{"compound": "K3InF6", "space_group": "#225", "method": "DFT-PBEsol", "electron effective mass [m₀]": 0.58}
{"compound": "Ba2AlTaO6", "space_group": "P4/mmm", "system": "-1% biaxial strain in the (100) plane", "method": "HSE06@PBE", "calculated VBM–CBM gap [eV]": 2.74}